- PrCuGe2(010) slab [Cmcm], Cu termination above 2 Ge: r²SCAN work function Φ 4.40 eV